Calculated properties

Cu5Ag2 in R-3m, (10-11) surface, 11.5 Å thick film
functional: DFT-r2SCAN
specific surface energy: 1.12 J/m2

Ti8PdSi2Sb4 in C2, neutral Si vacancy, 30-atom cell
functional: HISS
DOS near EF (about ±0.4 eV): 0.571 states/eV per atom

Hf3WSc3N8 in R-3m
functional: vdW-DF-C09
remark: doubtful: it includes the strain energy of another functional's geometry
ΔEf: -2.04 eV per atom

Pt3Ni5Si4 in I-42m
functional: PET-OMat-S (machine-learned potential)
θD from the mean sound velocity: 303.5 K